DFT results

* hexagonal MoP, +2.4% isotropic strain within the (0001) plane: SevenNet-l3i5 (machine-learned potential) lowest zone-center optical phonon frequency (negative if imaginary) 311.9 1/cm
* SnWO₅ (No. 9), -3% strain applied along the [010] axis: AM05 (remark: doubtful) electron effective mass m* 1.34 mₑ